Relaxed structures from a DFT study of the reaction O-Co(acac)2* + H2O → O-Co(OH)(acac)* + Hacac (co-reactant's ligand exchange; following O-H* + Co(acac)3 → O-Co(acac)2* + Hacac; the grafted Co is bonded to one O and one OH of the surface) on α-cristobalite SiO2(101) with 4.9 single silanols per nm²

They can include metastable forms and reference structures, such as a clean host or a free molecule. Learned potentials proposed many of the starting structures, and made any amorphous part.

A slab (C5CoH23O67Si32), relaxed in r2SCAN+rVV10 with the first 40 atoms held:
128
Lattice="12.8567 0 0 -2.0524 12.6918 0 0 0 27.5" pbc="T T F"
H 7.08 2.814 6
H 3.353 5.987 6
H -0.375 9.16 6
H 8.755 12.333 6
H 1.73 0.184 6.474
H 10.859 3.357 6.474
H 7.132 6.53 6.474
H 3.405 9.703 6.474
O 5.86 1.102 7.332
O 2.133 4.275 7.332
O 11.262 7.448 7.332
O 7.535 10.621 7.332
Si 6.589 2.542 7.355
Si 2.862 5.715 7.355
Si -0.866 8.888 7.355
Si 8.264 12.061 7.355
Si 2.254 0.295 7.843
O 9.267 0.518 7.773
Si 11.383 3.467 7.843
O 5.539 3.691 7.773
Si 7.656 6.64 7.843
O 1.812 6.864 7.773
Si 3.929 9.813 7.843
O 10.941 10.037 7.773
O 0 2.816 7.898
O 9.129 5.989 7.898
O 5.402 9.162 7.898
O 1.675 12.335 7.898
Si 5.232 0.017 8.345
O 2.383 1.84 8.29
Si 1.505 3.19 8.345
O 11.512 5.013 8.29
Si 10.634 6.363 8.345
O 7.785 8.186 8.29
Si 6.907 9.536 8.345
O 4.058 11.358 8.29
O 7.806 2.577 8.414
O 4.078 5.75 8.414
O 0.351 8.923 8.414
O 9.481 12.096 8.414
Si 10.78 11.239 8.848
Si 9.103 1.718 8.856
O 10.406 2.674 8.864
Si 5.374 4.887 8.852
O 6.679 5.844 8.866
Si 1.655 8.07 8.856
O 2.957 9.023 8.861
O -0.777 12.196 8.863
O 5.29 0.719 9.784
O 1.526 3.815 9.836
O 10.631 6.982 9.838
O 6.9 10.167 9.831
O 5.15 4.28 10.331
O 10.585 10.657 10.342
O 8.923 1.136 10.358
O 1.494 7.544 10.378
O 1.749 11.691 11.046
Si 4.561 0.423 11.18
O 0.006 2.217 11.263
Si 0.86 3.596 11.285
O 9.194 5.359 11.327
Si 9.983 6.773 11.303
O 5.518 8.495 11.328
Si 6.282 9.917 11.297
O 3.519 1.607 11.505
O -0.092 4.853 11.63
O 8.988 7.999 11.643
O 5.231 11.106 11.65
Si 9.387 1.351 11.897
Si 5.636 4.463 11.864
Si 1.972 7.78 11.912
Si -1.752 10.89 11.857
O 7.111 3.841 12.06
O -0.272 10.288 12.069
O 10.851 0.734 12.174
O 5.755 6.022 12.233
O 3.42 7.137 12.2
O -1.651 12.464 12.206
O 5.728 0.462 12.302
O 9.496 2.913 12.271
O 2.125 9.357 12.283
Si 1.266 10.749 12.291
Si 12.401 1.129 12.379
O 2.005 3.542 12.432
Si 8.626 4.274 12.397
O 11.165 6.794 12.41
Si 4.995 7.426 12.445
O 7.474 10.002 12.384
Si 3.332 2.659 12.725
Si 4.972 12.304 12.696
O 8.323 0.554 12.844
O 4.597 3.663 12.821
Si -0.341 5.98 12.767
Si 8.792 9.143 12.784
O 10.088 10.113 12.847
O 0.884 7.033 12.851
O 1.611 11.57 13.624
O -0.201 1.762 13.862
O 8.692 4.876 13.899
O 5.402 7.944 13.915
H 3.325 0.869 14.041
O 3.06 1.808 14.089
H 0.719 1.724 14.159
H 9.535 5.213 14.218
O -0.6 5.279 14.214
O 4.52 11.645 14.159
H -0.36 4.352 14.304
O 8.604 8.508 14.261
H 7.739 8.109 14.421
H 4.854 8.557 14.475
H -1.173 8.981 14.727
Co 2.824 10.639 14.73
H 5.164 11.163 14.699
O 1.5 9.472 15.141
O 4.101 9.58 15.504
H -0.31 7.835 15.745
C -0.684 8.858 15.7
C 0.446 9.83 15.773
O 2.52 11.862 16.019
H 3.732 9.014 16.19
H -1.425 9.033 16.477
C 0.334 11.032 16.475
C 1.373 11.952 16.586
H 3.209 1.355 16.728
H -0.593 11.242 16.987
C 3.271 0.502 17.408
H 2.377 0.463 18.025
H 4.153 0.645 18.031

A slab (C5CoH23O67Si32), relaxed in r2SCAN+rVV10 with the first 40 atoms held:
128
Lattice="12.8567 0 0 -2.0524 12.6918 0 0 0 27.5" pbc="T T F"
H 7.08 2.814 6
H 3.353 5.987 6
H -0.375 9.16 6
H 8.755 12.333 6
H 1.73 0.184 6.474
H 10.859 3.357 6.474
H 7.132 6.53 6.474
H 3.405 9.703 6.474
O 5.86 1.102 7.332
O 2.133 4.275 7.332
O 11.262 7.448 7.332
O 7.535 10.621 7.332
Si 6.589 2.542 7.355
Si 2.862 5.715 7.355
Si -0.866 8.888 7.355
Si 8.264 12.061 7.355
Si 2.254 0.295 7.843
O 9.267 0.518 7.773
Si 11.383 3.467 7.843
O 5.539 3.691 7.773
Si 7.656 6.64 7.843
O 1.812 6.864 7.773
Si 3.929 9.813 7.843
O 10.941 10.037 7.773
O 0 2.816 7.898
O 9.129 5.989 7.898
O 5.402 9.162 7.898
O 1.675 12.335 7.898
Si 5.232 0.017 8.345
O 2.383 1.84 8.29
Si 1.505 3.19 8.345
O 11.512 5.013 8.29
Si 10.634 6.363 8.345
O 7.785 8.186 8.29
Si 6.907 9.536 8.345
O 4.058 11.358 8.29
O 7.806 2.577 8.414
O 4.078 5.75 8.414
O 0.351 8.923 8.414
O 9.481 12.096 8.414
Si 10.782 11.239 8.849
Si 9.104 1.718 8.855
O 10.406 2.674 8.864
Si 5.375 4.887 8.851
O 6.678 5.844 8.865
Si 1.654 8.068 8.855
O 2.955 9.023 8.862
O -0.777 12.197 8.863
O 5.287 0.718 9.786
O 1.528 3.82 9.833
O 10.632 6.986 9.837
O 6.891 10.172 9.832
O 5.154 4.276 10.328
O 10.599 10.661 10.347
O 8.922 1.136 10.357
O 1.49 7.519 10.367
O 1.753 11.69 11.055
Si 4.56 0.425 11.184
O 0.012 2.215 11.254
Si 0.858 3.599 11.279
O 9.189 5.367 11.322
Si 9.984 6.779 11.3
O 5.507 8.505 11.326
Si 6.277 9.924 11.301
O 3.519 1.609 11.513
O -0.105 4.847 11.622
O 8.991 8.007 11.641
O 5.231 11.111 11.679
Si 9.392 1.36 11.892
Si 5.642 4.466 11.859
Si 1.969 7.758 11.901
Si -1.745 10.897 11.865
O 7.115 3.842 12.064
O -0.266 10.302 12.099
O 10.854 0.739 12.169
O 5.766 6.028 12.217
O 3.421 7.12 12.187
O -1.649 12.472 12.214
O 5.73 0.474 12.306
O 9.506 2.923 12.26
O 2.114 9.333 12.253
Si 1.284 10.734 12.296
Si 12.402 1.137 12.376
O 2.003 3.552 12.425
Si 8.631 4.28 12.394
O 11.165 6.796 12.408
Si 4.993 7.424 12.433
O 7.474 10.003 12.384
Si 3.331 2.673 12.722
Si 4.975 12.324 12.708
O 8.328 0.572 12.846
O 4.598 3.674 12.816
Si -0.347 5.971 12.764
O 0.888 7.013 12.848
Si 8.795 9.148 12.784
O 10.087 10.122 12.848
O 1.666 11.55 13.621
O -0.206 1.782 13.855
O 8.705 4.879 13.897
O 5.401 7.928 13.908
H 3.347 0.909 14.071
O 3.054 1.838 14.096
H 0.713 1.745 14.156
H 9.555 5.195 14.218
O -0.616 5.264 14.205
O 4.54 11.699 14.196
H -0.377 4.335 14.291
O 8.61 8.512 14.26
H 7.754 8.094 14.417
H 4.878 8.577 14.444
H -1.12 9.025 14.709
H 5.207 11.227 14.716
Co 2.853 10.717 14.812
O 1.526 9.543 15.248
O 4.113 9.591 15.493
C -0.682 8.94 15.709
H -0.301 7.923 15.808
C 0.437 9.924 15.806
H 3.711 8.96 16.1
O 2.467 11.996 16.115
H -1.463 9.133 16.44
C 0.273 11.149 16.456
C 1.294 12.088 16.616
H 3.123 1.492 16.735
H -0.685 11.355 16.909
C 3.117 0.639 17.418
H 2.171 0.609 17.954
H 3.941 0.779 18.118

A slab (C5CoH23O67Si32, net moment 2 μB), relaxed in r2SCAN+rVV10 with the first 40 atoms held:
128
Lattice="12.8567 0 0 -2.0524 12.6918 0 0 0 27.5" pbc="T T F"
H 7.08 2.814 6
H 3.353 5.987 6
H -0.375 9.16 6
H 8.755 12.333 6
H 1.73 0.184 6.474
H 10.859 3.357 6.474
H 7.132 6.53 6.474
H 3.405 9.703 6.474
O 5.86 1.102 7.332
O 2.133 4.275 7.332
O 11.262 7.448 7.332
O 7.535 10.621 7.332
Si 6.589 2.542 7.355
Si 2.862 5.715 7.355
Si -0.866 8.888 7.355
Si 8.264 12.061 7.355
Si 2.254 0.295 7.843
O 9.267 0.518 7.773
Si 11.383 3.467 7.843
O 5.539 3.691 7.773
Si 7.656 6.64 7.843
O 1.812 6.864 7.773
Si 3.929 9.813 7.843
O 10.941 10.037 7.773
O 0 2.816 7.898
O 9.129 5.989 7.898
O 5.402 9.162 7.898
O 1.675 12.335 7.898
Si 5.232 0.017 8.345
O 2.383 1.84 8.29
Si 1.505 3.19 8.345
O 11.512 5.013 8.29
Si 10.634 6.363 8.345
O 7.785 8.186 8.29
Si 6.907 9.536 8.345
O 4.058 11.358 8.29
O 7.806 2.577 8.414
O 4.078 5.75 8.414
O 0.351 8.923 8.414
O 9.481 12.096 8.414
Si 10.782 11.239 8.85
Si 9.104 1.718 8.854
O 10.407 2.674 8.864
Si 5.375 4.888 8.85
O 6.678 5.845 8.865
Si 1.653 8.066 8.854
O 2.954 9.022 8.862
O -0.777 12.198 8.862
O 5.283 0.719 9.787
O 1.53 3.821 9.832
O 10.633 6.989 9.835
O 6.888 10.173 9.833
O 5.158 4.279 10.328
O 10.607 10.663 10.349
O 8.924 1.136 10.357
O 1.482 7.5 10.358
O 1.764 11.684 11.056
Si 4.566 0.422 11.19
O 0.024 2.209 11.251
Si 0.861 3.597 11.278
O 9.197 5.366 11.319
Si 9.989 6.779 11.3
O 5.507 8.505 11.325
Si 6.28 9.923 11.305
O 3.522 1.6 11.532
O -0.111 4.837 11.621
O 8.994 8.004 11.642
O 5.235 11.107 11.696
Si 9.4 1.36 11.89
Si 5.651 4.468 11.858
Si 1.969 7.733 11.889
Si -1.738 10.898 11.868
O 7.124 3.843 12.061
O -0.259 10.305 12.107
O 10.862 0.737 12.163
O 5.779 6.03 12.219
O 3.425 7.098 12.162
O 2.112 9.308 12.231
O -1.642 12.471 12.221
O 5.74 0.476 12.306
O 9.516 2.923 12.257
Si 1.299 10.712 12.286
Si 12.409 1.136 12.376
O 2.009 3.559 12.421
Si 8.64 4.28 12.392
O 11.172 6.8 12.404
Si 4.99 7.419 12.426
O 7.478 9.997 12.386
Si 3.336 2.682 12.726
Si 4.984 12.328 12.719
O 8.338 0.574 12.847
O 4.607 3.678 12.814
Si -0.35 5.962 12.764
O 0.897 6.989 12.847
Si 8.801 9.145 12.785
O 10.092 10.122 12.847
O 1.718 11.527 13.606
O -0.205 1.785 13.854
O 8.716 4.88 13.894
O 5.376 7.925 13.907
H 3.386 0.963 14.132
O 3.05 1.874 14.114
H 0.711 1.742 14.164
H 9.572 5.173 14.223
O -0.635 5.254 14.201
O 4.554 11.727 14.218
H -0.376 4.332 14.298
O 8.625 8.513 14.264
H 7.78 8.075 14.426
H 4.853 8.584 14.424
H 5.226 11.261 14.733
H -1.155 9.127 14.774
Co 2.839 10.768 14.856
O 1.477 9.614 15.319
O 4.058 9.596 15.489
C -0.742 9.078 15.787
H -0.386 8.058 15.937
C 0.399 10.04 15.875
H 3.599 8.936 16.023
O 2.463 12.101 16.225
H 11.323 9.315 16.493
C 0.255 11.272 16.511
C 1.285 12.208 16.697
H 3.184 1.62 16.83
H -0.71 11.493 16.943
C 3.079 0.758 17.494
H 2.089 0.764 17.945
H 3.842 0.854 18.268

A slab (C5CoH23O67Si32), relaxed in r2SCAN+rVV10 with the first 40 atoms held:
128
Lattice="12.8567 0 0 -2.0524 12.6918 0 0 0 27.5" pbc="T T F"
H 7.08 2.814 6
H 3.353 5.987 6
H -0.375 9.16 6
H 8.755 12.333 6
H 1.73 0.184 6.474
H 10.859 3.357 6.474
H 7.132 6.53 6.474
H 3.405 9.703 6.474
O 5.86 1.102 7.332
O 2.133 4.275 7.332
O 11.262 7.448 7.332
O 7.535 10.621 7.332
Si 6.589 2.542 7.355
Si 2.862 5.715 7.355
Si -0.866 8.888 7.355
Si 8.264 12.061 7.355
Si 2.254 0.295 7.843
O 9.267 0.518 7.773
Si 11.383 3.467 7.843
O 5.539 3.691 7.773
Si 7.656 6.64 7.843
O 1.812 6.864 7.773
Si 3.929 9.813 7.843
O 10.941 10.037 7.773
O 0 2.816 7.898
O 9.129 5.989 7.898
O 5.402 9.162 7.898
O 1.675 12.335 7.898
Si 5.232 0.017 8.345
O 2.383 1.84 8.29
Si 1.505 3.19 8.345
O 11.512 5.013 8.29
Si 10.634 6.363 8.345
O 7.785 8.186 8.29
Si 6.907 9.536 8.345
O 4.058 11.358 8.29
O 7.806 2.577 8.414
O 4.078 5.75 8.414
O 0.351 8.923 8.414
O 9.481 12.096 8.414
Si 1.647 8.067 8.841
Si 9.104 1.716 8.862
O 10.406 2.672 8.865
Si 5.378 4.896 8.854
O 6.683 5.846 8.863
O 2.955 9.015 8.866
Si 10.782 11.238 8.851
O -0.776 12.197 8.862
O 5.248 0.668 9.816
O 1.533 3.816 9.832
O 10.643 6.983 9.836
O 6.954 10.177 9.825
O 1.408 7.472 10.321
O 10.609 10.651 10.343
O 8.917 1.145 10.371
O 5.176 4.371 10.368
O 0.036 2.167 11.233
O 5.52 8.469 11.194
O 1.755 11.686 11.225
Si 4.564 0.42 11.254
Si 0.857 3.563 11.27
O 9.23 5.303 11.282
Si 9.995 6.733 11.291
Si 6.304 9.887 11.266
O 3.579 1.647 11.591
O -0.147 4.786 11.603
O 8.976 7.935 11.644
O 5.255 11.075 11.609
Si 1.92 7.693 11.832
Si 9.377 1.323 11.919
Si 5.64 4.564 11.908
Si -1.745 10.867 11.87
O 3.386 7.037 12.019
O 7.106 3.935 12.127
O -0.277 10.252 12.111
O 10.857 0.737 12.174
O 2.095 9.247 12.208
O -1.652 12.439 12.231
O 9.448 2.88 12.333
Si 4.905 7.49 12.331
O 5.761 0.436 12.35
Si 12.414 1.111 12.374
O 1.989 3.556 12.423
Si 8.65 4.283 12.409
O 5.759 6.12 12.35
O 11.164 6.751 12.41
O 7.445 9.895 12.407
Si 1.275 10.64 12.39
Si 4.984 12.233 12.697
Si 3.344 2.736 12.776
O 4.582 3.779 12.838
Si -0.361 5.906 12.751
O 0.892 6.929 12.824
Si 8.804 9.082 12.784
O 10.049 10.108 12.821
O 8.337 0.482 12.857
O 5.042 8.304 13.737
O -0.183 1.782 13.841
O 1.508 11.3 13.82
O 8.804 4.967 13.877
H 4.913 10.485 14.08
O 4.543 11.386 14.085
H 0.731 1.722 14.156
O 3.075 2.015 14.191
H 9.702 5.097 14.204
O -0.616 5.191 14.194
H -0.367 4.261 14.264
O 8.706 8.436 14.264
H 4.247 8.517 14.261
H 8.201 7.622 14.355
H 3.777 1.389 14.51
H 2.832 6.883 14.627
Co 2.786 11.337 15.102
O 3.005 9.442 15.169
O 4.974 0.439 15.32
C 2.416 7.187 15.587
C 2.094 8.647 15.611
H 1.536 6.582 15.79
H 4.452 0.624 16.113
C 0.892 9.08 16.165
H 3.174 6.986 16.35
H 0.153 8.335 16.418
O 1.46 11.374 16.36
C 0.653 10.398 16.546
H -1.251 11.293 16.552
C -0.606 10.767 17.261
H -1.135 9.895 17.635
H -0.385 11.457 18.075

A slab (C5CoH23O67Si32), relaxed in r2SCAN+rVV10 with the first 40 atoms held:
128
Lattice="12.8567 0 0 -2.0524 12.6918 0 0 0 27.5" pbc="T T F"
H 7.08 2.814 6
H 3.353 5.987 6
H -0.375 9.16 6
H 8.755 12.333 6
H 1.73 0.184 6.474
H 10.859 3.357 6.474
H 7.132 6.53 6.474
H 3.405 9.703 6.474
O 5.86 1.102 7.332
O 2.133 4.275 7.332
O 11.262 7.448 7.332
O 7.535 10.621 7.332
Si 6.589 2.542 7.355
Si 2.862 5.715 7.355
Si -0.866 8.888 7.355
Si 8.264 12.061 7.355
Si 2.254 0.295 7.843
O 9.267 0.518 7.773
Si 11.383 3.467 7.843
O 5.539 3.691 7.773
Si 7.656 6.64 7.843
O 1.812 6.864 7.773
Si 3.929 9.813 7.843
O 10.941 10.037 7.773
O 0 2.816 7.898
O 9.129 5.989 7.898
O 5.402 9.162 7.898
O 1.675 12.335 7.898
Si 5.232 0.017 8.345
O 2.383 1.84 8.29
Si 1.505 3.19 8.345
O 11.512 5.013 8.29
Si 10.634 6.363 8.345
O 7.785 8.186 8.29
Si 6.907 9.536 8.345
O 4.058 11.358 8.29
O 7.806 2.577 8.414
O 4.078 5.75 8.414
O 0.351 8.923 8.414
O 9.481 12.096 8.414
Si 1.647 8.066 8.842
Si 9.104 1.717 8.86
O 10.407 2.673 8.865
Si 5.378 4.895 8.854
O 6.683 5.847 8.863
O 2.955 9.015 8.866
Si 10.781 11.238 8.85
O -0.776 12.196 8.862
O 5.252 0.667 9.818
O 1.536 3.815 9.833
O 10.646 6.986 9.835
O 6.95 10.173 9.827
O 1.412 7.47 10.322
O 10.595 10.652 10.341
O 8.92 1.145 10.367
O 5.178 4.364 10.365
O 0.05 2.157 11.232
O 5.517 8.468 11.203
O 1.76 11.677 11.215
Si 4.57 0.409 11.255
Si 0.865 3.557 11.272
O 9.233 5.303 11.275
Si 9.999 6.732 11.289
Si 6.304 9.883 11.271
O 3.583 1.633 11.603
O -0.142 4.775 11.609
O 8.979 7.932 11.646
O 5.26 11.072 11.622
Si 1.922 7.689 11.835
Si 9.388 1.326 11.911
Si 5.648 4.556 11.904
Si -1.747 10.859 11.864
O 3.389 7.034 12.029
O 7.115 3.926 12.119
O -0.281 10.234 12.08
O 10.866 0.733 12.163
O 2.091 9.242 12.217
O -1.645 12.429 12.233
O 9.465 2.883 12.323
O 5.767 6.112 12.343
Si 4.91 7.48 12.339
O 5.763 0.424 12.357
Si 12.422 1.103 12.371
O 1.998 3.548 12.425
Si 8.658 4.281 12.402
O 11.169 6.747 12.407
O 7.449 9.891 12.41
Si 1.265 10.637 12.38
Si 4.999 12.238 12.704
Si 3.354 2.73 12.78
O 4.594 3.771 12.838
Si -0.359 5.898 12.753
O 0.898 6.918 12.827
Si 8.807 9.078 12.787
O 10.053 10.103 12.823
O 8.347 0.493 12.851
O -0.183 1.774 13.839
O 5.065 8.268 13.756
O 1.499 11.295 13.806
O 8.808 4.963 13.871
O 4.586 11.424 14.115
H 0.728 1.709 14.162
O 3.085 2.023 14.204
H 9.706 5.098 14.198
O -0.623 5.186 14.196
H 4.986 10.539 14.156
H -0.375 4.257 14.267
O 8.708 8.432 14.267
H 4.278 8.531 14.265
H 8.188 7.629 14.36
H 3.786 1.411 14.537
H 2.752 6.911 14.619
Co 2.793 11.378 15.123
O 3.075 9.485 15.234
O 5.025 0.464 15.382
C 2.521 7.221 15.639
C 2.182 8.676 15.691
H 1.703 6.606 16.006
H 4.544 0.668 16.195
H 3.415 7.041 16.243
C 0.981 9.089 16.263
O 1.493 11.401 16.431
H 0.267 8.329 16.541
C 0.719 10.405 16.644
H -1.196 11.278 16.713
C -0.529 10.741 17.394
H -1.04 9.854 17.76
H -0.298 11.415 18.22

A slab (C5CoH23O67Si32), relaxed in r2SCAN+rVV10 with the first 40 atoms held:
128
Lattice="12.8567 0 0 -2.0524 12.6918 0 0 0 27.5" pbc="T T F"
H 7.08 2.814 6
H 3.353 5.987 6
H -0.375 9.16 6
H 8.755 12.333 6
H 1.73 0.184 6.474
H 10.859 3.357 6.474
H 7.132 6.53 6.474
H 3.405 9.703 6.474
O 5.86 1.102 7.332
O 2.133 4.275 7.332
O 11.262 7.448 7.332
O 7.535 10.621 7.332
Si 6.589 2.542 7.355
Si 2.862 5.715 7.355
Si -0.866 8.888 7.355
Si 8.264 12.061 7.355
Si 2.254 0.294 7.843
O 9.266 0.518 7.774
Si 11.383 3.467 7.843
O 5.539 3.691 7.774
Si 7.656 6.64 7.843
O 1.812 6.864 7.774
Si 3.929 9.813 7.843
O 10.942 10.037 7.774
O 0 2.816 7.898
O 9.129 5.989 7.898
O 5.402 9.162 7.898
O 1.675 12.335 7.898
Si 5.232 0.017 8.345
O 2.383 1.84 8.29
Si 1.505 3.19 8.345
O 11.512 5.013 8.29
Si 10.634 6.363 8.345
O 7.785 8.186 8.29
Si 6.907 9.536 8.345
O 4.058 11.358 8.29
O 7.806 2.577 8.414
O 4.078 5.75 8.414
O 0.351 8.923 8.414
O 9.48 12.096 8.414
Si 1.65 8.068 8.846
Si 9.104 1.718 8.855
O 10.407 2.673 8.865
Si 5.374 4.89 8.856
O 6.68 5.844 8.865
O 2.957 9.015 8.864
Si 10.784 11.239 8.854
O -0.777 12.201 8.861
O 5.284 0.701 9.795
O 1.536 3.83 9.826
O 10.637 6.979 9.84
O 6.903 10.156 9.838
O 1.429 7.501 10.34
O 8.922 1.138 10.359
O 5.154 4.32 10.352
O 10.63 10.67 10.358
O 1.812 11.642 11.114
Si 4.589 0.391 11.209
O 0.051 2.177 11.221
Si 0.867 3.576 11.265
O 9.182 5.348 11.303
Si 9.987 6.755 11.3
O 5.518 8.473 11.316
Si 6.291 9.896 11.306
O 3.539 1.569 11.542
O -0.131 4.793 11.617
O 9.005 7.985 11.654
O 5.24 11.081 11.67
Si 9.403 1.353 11.892
Si 5.633 4.476 11.892
Si 1.936 7.714 11.859
Si -1.709 10.891 11.881
O 7.107 3.853 12.08
O 3.392 7.044 12.057
O -0.232 10.308 12.13
O 10.873 0.744 12.151
O 5.772 0.454 12.316
O 9.496 2.914 12.274
O 5.747 6.03 12.322
O 2.107 9.263 12.266
O -1.633 12.464 12.253
Si 12.421 1.132 12.367
O 2.017 3.546 12.403
Si 8.63 4.278 12.394
O 11.157 6.739 12.419
Si 4.928 7.415 12.4
O 7.479 9.959 12.397
Si 1.334 10.691 12.364
Si 3.33 2.653 12.727
Si 5.013 12.286 12.713
O 8.362 0.541 12.849
O 4.596 3.655 12.831
Si -0.353 5.916 12.764
O 0.885 6.954 12.83
Si 8.821 9.134 12.792
O 10.1 10.119 12.841
O 1.694 11.494 13.691
O -0.206 1.823 13.831
O 8.715 4.898 13.888
O 5.141 8 13.9
H 3.21 0.894 14.085
H 0.711 1.809 14.142
O 3.011 1.845 14.107
O -0.57 5.208 14.214
H 9.566 5.219 14.202
H 4.548 8.686 14.238
O 4.635 11.61 14.187
H -0.436 4.255 14.257
O 8.673 8.509 14.278
H 7.848 8.052 14.468
H 2.894 7.089 14.723
H 5.161 11.818 14.978
O 3.002 9.603 15.188
Co 2.866 11.413 15.173
C 2.332 7.39 15.604
C 2.032 8.855 15.588
H 1.418 6.805 15.672
H -1.383 11.454 15.938
C 0.801 9.32 16.036
H 0.034 8.589 16.247
O 1.376 11.607 16.194
C 0.528 10.661 16.315
H 2.96 7.18 16.475
O 3.961 11.92 16.502
C -0.822 11.079 16.799
H -1.375 10.247 17.229
H 3.553 11.869 17.372
H -0.732 11.894 17.516

A slab (C5CoH23O67Si32), relaxed in r2SCAN+rVV10 with the first 40 atoms held:
128
Lattice="12.8567 0 0 -2.0524 12.6918 0 0 0 27.5" pbc="T T F"
H 7.08 2.814 6
H 3.353 5.987 6
H -0.375 9.16 6
H 8.755 12.333 6
H 1.73 0.184 6.474
H 10.859 3.357 6.474
H 7.132 6.53 6.474
H 3.405 9.703 6.474
O 5.86 1.102 7.332
O 2.133 4.275 7.332
O 11.262 7.448 7.332
O 7.535 10.621 7.332
Si 6.589 2.542 7.355
Si 2.862 5.715 7.355
Si -0.866 8.888 7.355
Si 8.264 12.061 7.355
Si 2.254 0.294 7.843
O 9.266 0.518 7.774
Si 11.383 3.467 7.843
O 5.539 3.691 7.774
Si 7.656 6.64 7.843
O 1.812 6.864 7.774
Si 3.929 9.813 7.843
O 10.942 10.037 7.774
O 0 2.816 7.898
O 9.129 5.989 7.898
O 5.402 9.162 7.898
O 1.675 12.335 7.898
Si 5.232 0.017 8.345
O 2.383 1.84 8.29
Si 1.505 3.19 8.345
O 11.512 5.013 8.29
Si 10.634 6.363 8.345
O 7.785 8.186 8.29
Si 6.907 9.536 8.345
O 4.058 11.358 8.29
O 7.806 2.577 8.414
O 4.078 5.75 8.414
O 0.351 8.923 8.414
O 9.48 12.096 8.414
Si 1.651 8.067 8.846
Si 9.104 1.718 8.855
O 10.407 2.673 8.865
Si 5.374 4.89 8.854
O 6.68 5.844 8.865
O 2.956 9.018 8.864
Si 10.784 11.239 8.854
O -0.777 12.2 8.861
O 5.28 0.704 9.794
O 1.534 3.831 9.825
O 10.638 6.977 9.841
O 6.9 10.165 9.834
O 5.152 4.313 10.347
O 1.442 7.489 10.337
O 8.92 1.139 10.359
O 10.632 10.671 10.36
O 1.799 11.658 11.116
Si 4.587 0.401 11.21
O 0.052 2.18 11.224
Si 0.865 3.581 11.265
O 9.187 5.35 11.313
Si 9.991 6.757 11.304
O 5.527 8.472 11.305
Si 6.29 9.898 11.302
O 3.542 1.581 11.553
O -0.133 4.799 11.617
O 9.009 7.989 11.655
O 5.23 11.075 11.671
Si 9.401 1.352 11.892
Si 5.638 4.477 11.883
Si 1.947 7.712 11.856
Si -1.712 10.894 11.885
O 10.871 0.743 12.148
O 7.109 3.844 12.068
O 3.405 7.052 12.074
O -0.233 10.312 12.139
O 2.11 9.267 12.238
O 5.77 0.453 12.317
O 9.495 2.912 12.278
O 5.764 6.032 12.299
O -1.635 12.467 12.255
Si 12.418 1.135 12.368
O 2.017 3.56 12.402
Si 8.628 4.275 12.395
O 11.162 6.744 12.423
Si 4.947 7.418 12.4
O 7.482 9.97 12.387
Si 1.334 10.689 12.354
Si 3.33 2.672 12.731
Si 5.009 12.282 12.711
O 8.358 0.537 12.848
O 4.599 3.671 12.832
Si -0.347 5.921 12.765
O 0.893 6.959 12.828
Si 8.817 9.138 12.79
O 10.101 10.118 12.845
O 1.715 11.464 13.694
O -0.215 1.828 13.831
O 8.696 4.888 13.893
O 5.191 8.004 13.89
H 3.242 0.941 14.131
H 0.699 1.813 14.149
O 3.006 1.881 14.12
O -0.549 5.216 14.217
H 9.527 5.26 14.202
O 4.648 11.605 14.194
H -0.451 4.257 14.253
O 8.648 8.512 14.274
H 4.54 8.602 14.298
H 7.792 8.115 14.466
H 2.972 6.876 14.654
H 5.133 11.92 14.974
O 3.097 9.426 15.182
Co 2.874 11.325 15.161
C 2.144 8.643 15.544
C 2.462 7.182 15.566
H 1.566 6.581 15.698
H -1.37 11.14 15.898
C 0.884 9.076 15.956
H 0.13 8.323 16.133
O 1.367 11.39 16.2
C 0.563 10.397 16.27
H 3.152 6.996 16.394
O 3.852 12.067 16.456
C -0.809 10.744 16.751
H -1.339 9.875 17.132
H 3.361 12.147 17.281
H -0.759 11.527 17.505
